1. YbNi2P2 (space group Fmmm): r²SCAN compression modulus 143 GPa
2. Mn3Fe8Si5 (space group Pm-3m): PET-OMat-S (machine-learned potential) compression modulus 276 GPa
3. Y2Fe3Al (space group P63/mmc): MACE-MPA-0 (machine-learned potential) compression modulus 86 GPa
4. Sc4Pd2AgIn (space group R-3m): SevenNet-l3i5 (machine-learned potential) compression modulus 85 GPa
5. TaTi2O6 (space group P-31m): PBEsol compression modulus 246 GPa
6. Nb3VGa2C2 (space group P3m1): PBEsol compression modulus 190 GPa
7. YNiP2 (space group I-4m2): MACE-MPA-0 (machine-learned potential) compression modulus 115 GPa
8. MgAgCu2 (space group I4/mmm): EAM (force field) compression modulus 106 GPa